Computed values

Task: estimate the r²SCAN result for a Ga atom (neighbours O at 1.90, 1.92, 2.04 and 2.05 Å; H at 1.55 Å; nearest metal In at 2.93 Å; 1.55 Å from the defect) at interstitial H (charge -1; as H on metal; nearest metals Ga at 1.5 Å, Zn at 2.7 Å, Ga at 2.8 Å, Ga at 3.0 Å and In at 3.0 Å) in amorphous InGaZnO4 with a low mass density of 5.24 g cm⁻³ (remark: not checked against measurements; a learned potential made the glass; usually not the lowest form at this charge; without the cell's charged background, about 0.2 eV higher per unit of positive charge; with the core hole its sign may differ).
Answer: initial-state Ga 1s core-level shift (CLS) from the mean Ga binding energy in the defect-free film 0.23 eV and Ga 1s BE shift (initial state only, same atom, defective minus pristine) 0.23 eV